Calculated properties

According to r2SCAN+rVV10, La2O3-B2O3-SiO2-MgO glass (molar ratio 13:24:10:53) (remark: a learned potential made the glass) has a mass density (ρ) of 3.71 g/cm3.

At the r2SCAN+rVV10 level, amorphous Al61Ti29La10 oxide (remark: a learned potential made the glass) shows a mass density (ρ) of 3.90 g/cm3.

According to r2SCAN+rVV10, In0.58Si0.25Mg0.17O1.54 glass (remark: a learned potential made the glass) has a mass density (ρ) of 5.31 g/cm3.

At the r2SCAN+rVV10 level, amorphous Sb33Ge10Se57 (remark: a learned potential made the glass) shows a mass density (ρ) of 5.016 g/cm3, a Young's modulus of 19.367 GPa, an average CN of 2.600, an average distance between bonded atoms of 2.591 angstrom and an energy of formation of -0.169 eV/atom.

According to r2SCAN+rVV10, amorphous Zr39Hf37La24 oxynitride with 29% N (remark: a learned potential made the glass) has a mass density (ρ) of 7.257 g/cm3, a Young's modulus of 119.915 GPa, an average number of nearest neighbors per cation of 6.186, an average distance between bonded atoms of 2.239 angstrom and an energy of formation of -3.088 eV/atom.

According to a learned potential, Si0.5Ta0.28Al0.22O2.03 glass has a mass density (ρ) of 3.646 g/cm3, an atom density of 64.487 atoms/nm³ and a coordination number averaged over all cations of 4.322.

According to r2SCAN+rVV10, silicon aluminum oxynitride glass (Si0.93Al0.07O0.57N0.93) (remark: a learned potential made the glass) has a mass density (ρ) of 2.904 g/cm3, a Young's modulus of 193.912 GPa, an average number of nearest neighbors per cation of 4.033, an average distance between bonded atoms of 1.719 angstrom and an energy of formation of -1.704 eV/atom.

At the r2SCAN+rVV10 level, amorphous Si56B33Ti11 oxide (remark: a learned potential made the glass) shows a mass density (ρ) of 2.269 g/cm3, a Young's modulus of 50.792 GPa, an average number of nearest neighbors per cation of 3.704, an average distance between bonded atoms of 1.578 angstrom and an energy of formation of -2.854 eV/atom.

At the r2SCAN+rVV10 level, Se0.63Si0.23Ge0.14 glass (remark: a learned potential made the glass) shows a mass density (ρ) of 3.584 g/cm3, a Young's modulus of 13.611 GPa, an average CN of 2.713, an average distance between bonded atoms of 2.353 angstrom and an energy of formation of -0.324 eV/atom.

According to r2SCAN+rVV10, La0.17Ta0.13Bi0.12Te0.58O1.92 glass (remark: a learned potential made the glass) has a mass density (ρ) of 6.297 g/cm3, a Young's modulus of 52.259 GPa, an average number of nearest neighbors per cation of 4.930, an average distance between bonded atoms of 2.155 angstrom and an energy of formation of -1.872 eV/atom.

According to r2SCAN+rVV10, amorphous Ge5Te80Se15 (remark: a learned potential made the glass) has a mass density (ρ) of 5.51 g/cm3.

According to r2SCAN+rVV10, Al0.35Hf0.33Ti0.32O1.82 glass (remark: a learned potential made the glass) has a mass density (ρ) of 5.722 g/cm3, a Young's modulus of 146.081 GPa, an average number of nearest neighbors per cation of 5.549, an average distance between bonded atoms of 1.969 angstrom and an energy of formation of -3.415 eV/atom.

At the r2SCAN+rVV10 level, Zn0.74Al0.26O1.13 glass (remark: a learned potential made the glass) shows a mass density (ρ) of 4.787 g/cm3, a Young's modulus of 96.184 GPa, an average number of nearest neighbors per cation of 4.137, an average distance between bonded atoms of 1.931 angstrom and an energy of formation of -2.043 eV/atom.

At the r2SCAN+rVV10 level, As0.37Se0.35Ge0.28 glass (remark: a learned potential made the glass) shows a mass density (ρ) of 4.685 g/cm3, a Young's modulus of 27.941 GPa, an average CN of 2.933, an average distance between bonded atoms of 2.450 angstrom and an energy of formation of -0.042 eV/atom.

According to r²SCAN, glassy Co0.76B0.24 (remark: a learned potential made the glass) has a mass density (ρ) of 8.29 g/cm3.

At the r2SCAN+rVV10 level, Zr0.57Sc0.35Sr0.08O1.75 glass (remark: a learned potential made the glass) shows a mass density (ρ) of 4.86 g/cm3.